At the r²SCAN level, an ordered substitutional alloy with S occupying 1/8 of the P sites in indium phosphide (F-43m, No. 216) (neutral In8P7S cell of symmetry F-43m, in tension along [111], other stresses relaxed) shows a transverse strain ε⊥ orthogonal to [1-10] and the load under an applied tensile strain of 13.8% of -2.7 %, a transverse strain ε⊥ orthogonal to [1-10] and the load under an applied tensile strain of 14.4% of -2.7 %, a transverse strain ε⊥ orthogonal to [1-10] and the load under an applied tensile strain of 14.7% of -2.7 % and a transverse strain ε⊥ orthogonal to [1-10] and the load under an applied tensile strain of 15% of -2.7 %.
According to r²SCAN, a defect pair of a C substitutional on B and a Be substitutional on B in h-boron nitride (P6_3/mmc, No. 194) (at the measured lattice, charge -1, Cs symmetry) has an average distance between the defect C atom and 2 neighboring N atoms of 1.386 angstrom and a net spin magnetic moment of 1 μB.
At the r²SCAN level, an O atom (bonded to 4 Zn; 3.03 Å from the defect) at interstitial H (charge -1; as H on metal; nearest metals Zn at 1.7 Å, Ga at 1.7 Å, Zn at 2.7 Å, Zn at 3.0 Å and Zn at 3.1 Å) in amorphous Ga-Zn-O with Ga:Zn = 1:2 (remark: such values missed their lab check; a learned potential made the glass; usually not the lowest form at this charge) shows a ¹⁷O QCC (C_Q) of 4.47 MHz and an electric field gradient asymmetry parameter of 0.11.
At the r2SCAN+rVV10 level, a surface Ga atom (bonded to 5 O; 1.6 Å below the adsorbate-free surface's top heavy atom) beside reacted SiH(NMe2)3 (split into C4H12N2Si (on Ga and O), H (on Ga) and C2H6N (on Ga)) on bare β-Ga2O3(010) (coverage 0.73 per nm²) (remark: the surface is metastable, as it has a lower form; other products may be lower) shows a smallest bond length d(Ga–O) of 1.80 angstrom and a longest Ga–O bond length of 2.20 angstrom.
According to RPBE, Ru-site Mn at the commensurate RuAl(110)/TaN(0001) heterointerface, with TaN in the WC structure type and Ta-terminated (one solute atom per 1.51 nm², matched at 6:10 surface cells, rotated by 24.7°, TaN strained by 1.6% and -0.5%) (remark: the same calculation in r2SCAN missed its lab check; an idealized interface, with no sites tried inside the TaN; the conductor would break within itself first) has a Rice-Wang change in work of separation per solute atom, solute on the RuAl fracture surface (negative if embrittling) of -0.47 eV.
According to r2SCAN on PBEsol geometries, amorphous-phase Ru72Ta18N10 (melt-quenched) (remark: a learned potential made the glass) has an electronic density of states at the Fermi energy of 0.79 states/(eV atom).
According to r²SCAN, an O vacancy with 2 N in place of 2 O beside it near the interface of amorphous SiO2 on β-Ga2O3(-201) (1.0 Å into the β-Ga2O3 from interface 1) (remark: one site in one model; a metastable level in HSE06; the defect moves or rebonds away from this site; includes a wider rearrangement of the stack; the same calculation in HSE06 missed its lab check) has a (+2/+1) CTL referenced to the VBM of β-Ga2O3 of 1.00 eV.
At the rev-vdW-DF2//r2SCAN+rVV10 level, the reaction O-H* + ZnEt2 → O-ZnEt* + C2H6 (first ligand exchange) on hydroxylated α-Al2O3(0001), with 5.1 terminal OH and 5.1 bridging OH per nm² (1.37 nm² cell) (remark: not checked against measurements) shows an E_ads before reaction (negative = bound) of -0.54 eV, an E(separated products) − E(separated reactants) of -1.65 eV, an energy of reaction ΔEr at the most favourable site studied (reactants and products both separated) of -1.73 eV, a reaction energy ΔEr before product desorption, referenced to the separated reactants of -1.91 eV and a gaseous product desorption energy of 0.27 eV.
At the r²SCAN level, an O atom (bonded to 4 Zn; 2.60 Å from the defect) at interstitial H (charge -1; as H on metal; nearest metals Zn at 1.7 Å, In at 1.9 Å, Zn at 2.7 Å, Zn at 2.8 Å and Zn at 3.0 Å) in amorphous In-Zn oxide (In:Zn = 1:5) (remark: such values missed their lab check; a learned potential made the glass; usually not the lowest form at this charge; includes a lasting rearrangement of the glass) shows a ¹⁷O QCC (C_Q) of -2.75 MHz and an electric field gradient asymmetry parameter of 0.35.
According to HSE, a defect pair of a substitutional N atom and a substitutional Mg atom in diamond (carbon) (charge 0, spin 1/2, about Cs symmetry, nucleus: Mg with 1 N at 1.80 Å and 11 C at 1.84 to 2.57 Å, part of the defect, 1.87 Å from the atom with the most spin) (remark: the isotropic part lacks core polarization) has an A_iso(²⁵Mg) of 11.8 MHz and a b(²⁵Mg) = (A∥ − a)/2 of -7.43 MHz.
According to B3LYP-D4/C-PCM, the second intermediate in the aqueous cleavage of the Si-N bond of Si(NH2)3-N(CH3)SiH3 (a cluster model of SiCN) by HF with H3O⁺ (3 further explicit waters, etchant at 1 mol/L, its parts already together, associative path; at this point: adduct) has a silicon–oxygen distance in the new bond of 1.662 angstrom and an angle θ between the newly formed bond and the bond to the leaving group (LG) of 116 degrees.
According to RPBE on r2SCAN geometries, dissolved Mg in MoP (P-6m2) (rich limits set by the pure elements or spontaneous vacancies, ignoring other compounds) (remark: not checked against measurements) has an equilibrium Ea for interstitial diffusion from the ground-state site, Mo-rich of 5.18 eV and an equilibrium Ea for interstitial diffusion from the ground-state site, P-rich of 6.43 eV.